ωB97M-V/SMD//B3LYP-D4 with no outer waters gives the complexation equilibrium [Ca(H₂O)₉]²⁺ + C₄H₄O₆²⁻ ⇌ [Ca(C₄H₄O₆)(H₂O)₅] + 4 H₂O in water (ligand, in any protonation state: L-tartrate) (remark: this method missed its lab check; the method's mean absolute error on like measurements is 8.1 log units) a log10 of the association constant at 25 °C of 10.2 and a standard molar Gibbs energy of reaction at 25 °C of -58.0 kJ/mol. ωB97M-V/C-PCM//B3LYP-D4 with no outer waters predicts that the aqueous equilibrium [Cu(H2O)6]²⁺ + H2PO2⁻ ⇌ [Cu(H2PO2)(H2O)5]⁺ + H2O (ligand, in any protonation state: hypophosphite) (remark: the same calculation in ωB97M-V/SMD missed its lab check) has a log10 of the association constant at 25 °C of 12.6. PBE0-D3(BJ)/SMD//B3LYP-D4 with 12 explicit outer waters predicts that the solution equilibrium Cl^- + [IrCl₅(H₂O)]^2- <=> [IrCl₆]^3- + H₂O with water as the solvent (remark: the same calculation in ωB97M-V/SMD missed its lab check; the method's mean absolute error on like measurements is 2.2 log units) has a log10 of the association constant at 25 °C of -6.4. DLPNO-CCSD(T)/CBS//B3LYP-D4 plus ωB97M-V/SMD solvation with no outer waters predicts that the aqueous equilibrium [Pb(H2O)6]²⁺ + NH2OH ⇌ [Pb(NH2OH)(H2O)5]²⁺ + H2O (ligand, in any protonation state: hydroxylamine) (remark: the same calculation in ωB97M-V/SMD missed its lab check; the method's mean absolute error on like measurements is 9.5 log units) has a log10 of the association constant at 25 °C of 0.7.